DFT results

MoSi4W (space group C2/m) by DFT (r2SCAN) => total DOS at the Fermi energy calculated with SOC 0.07 per eV per atom
HfIn2 (space group Pnma) by DFT (r2SCAN) => avg. Bader charge (Hf) 1.01 e, avg. Bader charge (In) -0.50 e
BaLaN4 (space group C2) by DFT (r2SCAN) => E_form -0.8 eV atom⁻¹
D019 Co3Mo (space group P63/mmc) by DFT (r2SCAN) => worst-axis resistivity scaling figure of merit ρ_0 × λ 19.2 ×10⁻¹⁶ Ω m²
ClO3PuTi (space group C2/m) by r²SCAN+U => 2p-projected electron count per O site in the occupied bands 4.8, occupied O 2p band center relative to the valence band maximum -4.29 eV, 3p-projected electron count per Cl site in the occupied bands 5.3, occupied Cl 3p band center relative to the valence band maximum -4.28 eV
Ga6IrSr2 (space group P-3m1) by DFT (r2SCAN) => real permittivity ε′ at 633 nm -11, imaginary part of the dielectric constant at a wavelength of 633 nm 20
Rh2SnTi (space group I4/mmm) by DFT (r2SCAN) => elastic constant C11 263 GPa, elastic constant C12 169 GPa, elastic constant C13 166 GPa, elastic constant C33 299 GPa, elastic constant C44 80.5 GPa, elastic constant C66 145 GPa
Li2OSbSc (space group P4/mmm) by DFT (r2SCAN) => E_form -1.8 eV atom⁻¹